DFT results

bare monoclinic ZrO2(-111), reaction Zr* + 4 CF3COOH(g) → Zr vacancy holding 4 H + Zr(CF3COO)4(g) at a top Zr atom (originally bonded to 6 O), 1.33 nm² cell
functional: HSE06-D3(BJ)//r2SCAN+rVV10
remark: r2SCAN+rVV10 missed its lab check on which materials etch
net reaction energy per atom removed: -1.16 eV

(-111)-oriented HfF₄ surface, reaction Hf* + 4 F* + 2 H(Me2amd)(g) → Hf vacancy + HfF2(Me2amd)2(g) + 2 HF(g) (Me2amd = N,N'-dimethylacetamidinate) at a top Hf atom (originally bonded to 6 F), surface area of 1.78 nm² per cell
functional: RPBE//r2SCAN+rVV10
remark: r2SCAN+rVV10 missed its lab check on which materials etch
net reaction energy per atom removed: 2.38 eV